Calculated properties

W4SeS7 (Cm) (-2% biaxial strain in the (100) plane) was studied in r2SCAN+rVV10, where its hole eff. mass (directional harmonic avg.) equals 0.769 m_e.

SrBaRu2O6 (Fm-3m) was studied in PBEsol+U (remark: doubtful), where its net spin moment equals 0.35 Bohr magnetons per atom.

AlB3N4 (Imm2) (at 1 GPa) was studied in GLLB-SC, where its calculated band gap equals 5.47 eV.

InAl5Sb6 (P31m) (+2.4% biaxial strain in the (10-10) plane) was studied in GLLB-SC (remark: doubtful), where its m_e* equals 0.31 m_e.